ZrS2, 2D sheet, +2.4% uniaxial strain in its plane, at right angles to a shortest lattice vector by DFT (LDA) => CBM depth below vacuum 5.45 eV
GaSe, 2D sheet by DFT (LDA) => CBM depth below vacuum 3.88 eV
W2S3Se, 2D sheet, +1% biaxial strain in its plane by PBE0@PBE (remark: doubtful) => CBM depth below vacuum 3.59 eV
Al2NCl, 2D sheet by DFT-PBE => CBM depth below vacuum 2.87 eV